Simulation summary

r2SCAN run on orthorhombic BaCdTe2 in Pnma, #62 finished: average electron effective mass = 0.29 m0